Computed values

At the HSE06 level, YSeF (P21/m) shows an ε∞ of 4.65, a refraction index of 2.16, a n_max − n_min of 0.102, a reflectivity below the band gap of 0.134 and a high-frequency polarizability α∞ of 8.42 Å³ per formula unit.